{"compound": "MgCdZn2O4", "space_group": "Pm", "system": "Au atom occupying a Mg lattice site, 1-in-4 replacement", "method": "PBE", "a-axis lattice constant [Å]": 5.493, "length of lattice vector b [Å]": 3.377, "c-axis length [Å]": 5.909, "⟨d_NN⟩ (dopant site, 4-fold coordination) [Å]": 2.372, "change in average atomic volume [%]": 2.191}